Computed values

When fcc cesium is calculated with DFT (r2SCAN), the net moment is 0.00 μB per atom.

When RbMnCrTe3 (P3m1) is calculated with r2SCAN+rVV10 (remark: the magnetic order is undecided), the net moment is 1.33 μB per atom.

When NaClO4·H2O (Pna21, #33) is calculated with r2SCAN+rVV10, the net moment is 0.00 μB per atom.

When NiCs2P2 (Cmcm, #63) is calculated with DFT-PBE, the net moment is 0.00 μB per atom.